Computed values

Within TM, substitutional lead on the aluminum site (Pb_Al) (site 2 of 6) in AgCu3Al6 (space group #156) (on 1 of 18 sublattice sites) (remark: doubtful: it includes the strain energy of another functional's geometry) is found to have a substitutional energy of 1.11 eV.